With DFT-HSE06, we obtain for a gold atom occupying a hafnium lattice site (Au_Hf) in hafnium zirconium oxide HfZrO4 [#7] (polar orthorhombic phase, Hf and Zr in alternate (001) planes, charge 0, spin 1/2, about C1 symmetry, nucleus: Au with 5 O at 2.00 to 2.20 Å, part of the defect, 2.2 Å from the atom with the most spin) (remark: transition-metal guests' couplings missed their lab check; the orbital term is left out, and may be large) an isotropic hyperfine parameter a for ¹⁹⁷Au of 14.6 MHz and a b(¹⁹⁷Au) (A_∥ = A_iso + 2b) of 15.9 MHz.
Calculations on a gold atom occupying a tin lattice site (Au_Sn) in tetragonal rutile SnO2 (charge 0, spin 1/2, about C2h symmetry, nucleus: Au with 6 O at 2.01 to 2.20 Å, part of the defect and with the most spin) with DFT-HSE06 (remark: transition-metal guests' couplings missed their lab check; the orbital term is left out, and may be large) yield an isotropic hyperfine parameter a for ¹⁹⁷Au of -90.3 MHz and a b(¹⁹⁷Au) (A_∥ = A_iso + 2b) of 19.1 MHz.